Computed values

Crystal  Symmetry  Method  Remark  Formation energy [eV per atom]
double perovskite ScBa2SbO6  -  MACE-MPA-0 (machine-learned potential)  -  -2.82
Pd4ZnCuAl2  Cmmm  AM05  -  -0.67
Ga3Ir3TiHf2Mg3  Imm2  MACE-MPA-0+D3(BJ) (machine-learned potential)  -  -0.56
AuNaRb2O  P4/mmm  SevenNet-l3i5+D3(BJ) (machine-learned potential)  -  -0.76
Mg2Si2P3As  C2  DFT-PBEsol  -  -0.38
TaGeSi  P4/mmm  DFT-r2SCAN  -  -0.24
PbCdAs2  P-4m2  DFT (LDA)  doubtful: it includes the strain energy of another functional's geometry  0.09
RhLaGe  P-6m2  DFT-HSE06  -  -0.98
BeMg3Te4  Cm  WC  doubtful: it includes the strain energy of another functional's geometry  -0.67
TaScBa2O6  P4/mmm  MACE-MPA-0 (machine-learned potential)  -  -3.30
In3ScSe6  R3  SevenNet-l3i5 (machine-learned potential)  -  -0.74
RuTaWV  F-43m  PET-OMAD-S (machine-learned potential)  -  -0.07